First-principles data

B2 RhIn, (110)-plane biaxial strain: -1.6% by WC => electronic density of states near the Fermi level (within about 0.2 eV) 0.572 states/eV per atom, mean carrier speed at the Fermi energy 4.146 10⁵ m/s